{"formula": "Pd2Co3Pt2Ni", "sg": "I-4m2", "xc": "PBEsol", "V/N [Å³ per atom]": 12.8}
{"formula": "BaZnCdGa2", "sg": "Imm2", "case": "on the lattice of BaZnInGa2", "xc": "PBEsol", "electronic density of states near the Fermi level (within about 0.2 eV) [states/eV per atom]": 0.419, "Voigt–Reuss–Hill shear modulus [GPa]": 29.63, "Young's modulus (Voigt–Reuss–Hill average) [GPa]": 73.80, "Poisson's ratio from the Hill-averaged bulk and shear moduli": 0.245, "longitudinal sound speed in the polycrystalline material [km s⁻¹]": 3.659, "transverse wave speed cT in a polycrystalline solid [km s⁻¹]": 2.126}